Calculated properties

At the r2SCAN+rVV10 level, the reaction SiH3CH3(g) → SiH3* + CH3* (dissociative adsorption; the two halves go to the two atoms of one dimer) at whichever two nearby dimer atoms give the lowest path (bare Si and bare Si) on bare silicon (001) wafer surface, 2×1 reconstructed (surface cell area 2.36 nm²) shows a ΔZPE‡ (transition state minus adsorbed state) of -0.03 eV, a ZPE correction to the transition state energy, referenced to the separated reactants of 0.00 eV, a ZPE correction to the adsorption energy of the unreacted adsorbed state of 0.03 eV and a zero-point energy correction to the reaction energy from the separated reactants to the product of 0.03 eV.